First-principles data

When the (100) surface of ε-Ag3Sn (Pmmn) (7.3 Å film) is calculated with r2SCAN+D3(BJ)+SOC, the density of states within about 0.2 eV of the Fermi level is 0.293 states/eV per atom. When a thin (001)-oriented layer of TiC (titanium monocarbide) (about 11 Å thick, with vanadium in place of the outermost titanium) is calculated with PBEsol, the density of states within about 0.2 eV of the Fermi level is 0.300 states/eV per atom. We ran PBE on the (100) surface of SnSi (I-4m2) (10.7 Å film) and found that its density of states within about 0.2 eV of the Fermi level is 0.453 states/eV per atom. When a thin (110)-oriented layer of NiAl (nickel monoaluminide) (about 12 Å thick, with silicon in place of the outermost aluminum) is calculated with LDA, the density of states within about 0.2 eV of the Fermi level is 0.402 states/eV per atom. We ran r2SCAN on the (100) surface of LaCu2Si2 (I4/mmm) (4.1 Å film) and found that its density of states within about 0.2 eV of the Fermi level is 0.363 states/eV per atom. When an ultrathin sheet of AuS2Sb (P4mm, no. 99) (layer count 1) is calculated with LDA, the density of states within about 0.2 eV of the Fermi level is 0.220 states/eV per atom. When the (001) surface of Pd (Fm-3m) (5.9 Å film) is calculated with PBE, the density of states within about 0.2 eV of the Fermi level is 2.339 states/eV per atom. We ran PBEsol on a (11-20)-oriented surface of Co2Fe (P-6m2, no. 187) (3.7 Å thick) and found that its density of states within about 0.2 eV of the Fermi level is 1.084 states/eV per atom, its spin polarisation near the Fermi level is -59.66 % and its largest spin moment on one atom is 2.868 μB. We ran PBEsol on the (110) surface of ZrAlC2 (P4/mmm) (4.6 Å film) and found that its density of states within about 0.2 eV of the Fermi level is 0.387 states/eV per atom. When a sheet of Nb3Cl8 (P-3m1) (2 layers) is calculated with PBE+D3(BJ), the density of states within about 0.2 eV of the Fermi level is 0.470 states/eV per atom. When monoclinic NbTe2 (C2/m) is calculated with PBEsol, the density of states within about 0.2 eV of the Fermi level is 0.402 states/eV per atom. When IrNiSi2 (Pmn2_1, no. 31) is calculated with RPBE, the density of states within about 0.2 eV of the Fermi level is 0.178 states/eV per atom. We ran PBE on a (100)-oriented surface of Al9Nb2Ti (C2/m, no. 12) (20.4 Å thick) and found that its density of states within about 0.2 eV of the Fermi level is 0.429 states/eV per atom. When Mo2N (R-3m) is calculated with PBE, the density of states within about 0.2 eV of the Fermi level is 0.586 states/eV per atom and the mean Fermi velocity is 3.975 10⁵ m/s. When a (100)-oriented surface of PdPtW (Imm2, no. 44) (6.9 Å thick) is calculated with r2SCAN, the density of states within about 0.2 eV of the Fermi level is 0.665 states/eV per atom. When TiIrO4 (Cmmm) is calculated with r2SCAN+D3(BJ)-ATM, the density of states within about 0.2 eV of the Fermi level is 0.370 states/eV per atom. When a thin (111)-oriented layer of In3La (film thickness ~8 Å) is calculated with rev-vdW-DF2, the density of states within about 0.2 eV of the Fermi level is 0.855 states/eV per atom. When a (010)-oriented surface of AuNiSn8 (C222, no. 21) (11.6 Å thick) is calculated with LDA (remark: doubtful), the density of states within about 0.2 eV of the Fermi level is 0.476 states/eV per atom. We ran PBEsol on the (100) surface of rutile VO2 (P42/mnm) (9.1 Å film) and found that its density of states within about 0.2 eV of the Fermi level is 0.421 states/eV per atom, its spin polarisation near the Fermi level is 88.13 % and its largest spin moment on one atom is 0.968 μB. When a (001)-oriented surface of HfN5Ti2V2 (Immm, no. 71) (22.4 Å thick) is calculated with PBE, the density of states within about 0.2 eV of the Fermi level is 0.620 states/eV per atom. When the (11-20) surface of NiCuAl3 (P-3m1) (8.1 Å film) is calculated with LDA (remark: doubtful), the density of states within about 0.2 eV of the Fermi level is 0.373 states/eV per atom. When a (100) film of TaTiSi2 (about 10 Å thick (on the ordered crystal's own axes), with Zr for the outermost Ti) is calculated with PBE, the density of states within about 0.2 eV of the Fermi level is 0.563 states/eV per atom. We ran revPBE on ZrN (zirconium mononitride) (P6_3/mmc, no. 194) and found that its density of states within about 0.2 eV of the Fermi level is 0.275 states/eV per atom. When a (100)-oriented surface of Ge2PtTi (Pmn2_1, no. 31) (7.4 Å thick) is calculated with PBE, the density of states within about 0.2 eV of the Fermi level is 0.703 states/eV per atom. We ran PBE on the (100) surface of RuB2 (Pmmn) (5.7 Å film) and found that its density of states within about 0.2 eV of the Fermi level is 0.356 states/eV per atom. When the (110) surface of TiFeB2 (Pmn21) (8.0 Å film) is calculated with r2SCAN (remark: not the ground state), the density of states within about 0.2 eV of the Fermi level is 0.437 states/eV per atom, the spin polarisation near the Fermi level is 13.14 % and the largest spin moment on one atom is 1.945 μB. When the (110) surface of HfPdBi (I4mm) (9.6 Å film) is calculated with rev-vdW-DF2, the density of states within about 0.2 eV of the Fermi level is 0.594 states/eV per atom. We ran PBE on a (10-10)-oriented surface of NiPd5 (P-3m1, no. 164) (4.8 Å thick) and found that its density of states within about 0.2 eV of the Fermi level is 1.803 states/eV per atom, its spin polarisation near the Fermi level is -29.49 % and its largest spin moment on one atom is 0.959 μB. When the (100) surface of TaMo (Cmmm) (6.4 Å film) is calculated with PBE, the density of states within about 0.2 eV of the Fermi level is 1.740 states/eV per atom. We ran PBEsol on a thin (010)-oriented layer of Ag2InSn (roughly 10 angstroms thick, using the ordered phase's crystallographic axes) and found that its density of states within about 0.2 eV of the Fermi level is 0.388 states/eV per atom. We ran optB88-vdW on a (0001)-oriented surface of Al2Cu (P-3m1, no. 164) (18.7 Å thick) and found that its density of states within about 0.2 eV of the Fermi level is 0.390 states/eV per atom. We ran PBEsol on CGePb2 (R3m, no. 160) and found that its density of states within about 0.2 eV of the Fermi level is 0.393 states/eV per atom and its mean Fermi velocity is 8.812 10⁵ m/s.